[HSE06 hybrid DFT] In2TiZnN in P4/mmm: D(E) averaged from about 0.4 eV below to about 0.4 eV above E_F = 0.519 states/eV per atom
[HSEsol] AgPdSc in I4mm: D(E) averaged from about 0.4 eV below to about 0.4 eV above E_F = 0.442 states/eV per atom
[DFT (PBEsol)] Fe4Ga2Ni in R-3m, neutral Ni antisite on the Fe site (NiFe) (next to 7 Fe, 4 Ga and 3 Ni), 28-atom simulation cell: D(E) averaged from about 0.4 eV below to about 0.4 eV above E_F = 0.576 states/eV per atom, degree of spin polarisation around E_F = -6.74 %, net μ_spin per cell = 32.28 μ_B, largest atomic spin magnetic moment = 2.308 μ_B
[GAM] CuGaLaMg in F-43m, substitutional In impurity at the Mg site (InMg), 1-in-8 replacement: D(E) averaged from about 0.4 eV below to about 0.4 eV above E_F = 0.496 states/eV per atom
[HISS] YAu3 in Pmmn: D(E) averaged from about 0.4 eV below to about 0.4 eV above E_F = 0.289 states/eV per atom
[r2SCAN meta-GGA] HfNb2Sn2Zr in I4mm, neutral Hf monovacancy (VHf), 30-atom simulation cell: D(E) averaged from about 0.4 eV below to about 0.4 eV above E_F = 0.666 states/eV per atom
[AM05] Al4Zr2C5 in R-3m, La substituting for Zr, 1 in 8: D(E) averaged from about 0.4 eV below to about 0.4 eV above E_F = 0.216 states/eV per atom
[r2SCAN meta-GGA] BaSrZn2 in R3m, neutral Zn vacancy (site 2 of 2), 28-atom cell: D(E) averaged from about 0.4 eV below to about 0.4 eV above E_F = 0.930 states/eV per atom
[r2SCAN+rVV10] Sb2VZr6 in P31m, substitutional In impurity at the Sb site (In_{Sb}), 1-in-6 replacement: D(E) averaged from about 0.4 eV below to about 0.4 eV above E_F = 0.827 states/eV per atom
[optB86b-vdW] AuBi2Sb in R-3m, neutral Bi monovacancy (VBi), 28-atom simulation cell: D(E) averaged from about 0.4 eV below to about 0.4 eV above E_F = 0.497 states/eV per atom
[HSE12] IrSn2 in Fm-3m, substitutional Mn impurity at the Sn site (MnSn), 1-in-16 replacement: D(E) averaged from about 0.4 eV below to about 0.4 eV above E_F = 0.365 states/eV per atom, degree of spin polarisation around E_F = 5.82 %, net μ_spin per cell = 3.999 μ_B, largest atomic spin magnetic moment = 4.513 μ_B
[r2SCAN+rVV10] PtSi4Ti2Zr in Pm, substitutional Ag impurity at the Pt site (AgPt), 1-in-4 replacement: D(E) averaged from about 0.4 eV below to about 0.4 eV above E_F = 0.534 states/eV per atom
[r2SCAN+SOC] GaTi2 in I4/mmm, substitutional W impurity at the Ti site (WTi), 1-in-18 replacement: D(E) averaged from about 0.4 eV below to about 0.4 eV above E_F = 0.734 states/eV per atom
[optB88-vdW] H4HfV2 in I41/a, substitutional Ni impurity at the vanadium site (Ni_{V}), doped with 25% nickel: D(E) averaged from about 0.4 eV below to about 0.4 eV above E_F = 0.469 states/eV per atom
[r2SCAN meta-GGA] HfZr3Ti4Al6 in Imm2: D(E) averaged from about 0.4 eV below to about 0.4 eV above E_F = 0.601 states/eV per atom, ΔE_mix vs. P6/mmm Hf2Ti2Al3 and P6/mmm Zr2Ti2Al3 = 0.575 meV atom⁻¹
[DFT (PBEsol)] CaGeLi2 in Fm-3m: D(E) averaged from about 0.4 eV below to about 0.4 eV above E_F = 0.119 states/eV per atom